Computed values

compound & space group & theory & remark & formation energy referenced to the I4/mmm phases of Au3Cu2 and Pd3Cu2 [meV/atom] \\
\hline
Pd5AuCu4 & Amm2 & hybrid DFT (HSE06) & doubtful: the cell and its end members may not have kept one structure & -37.68 \\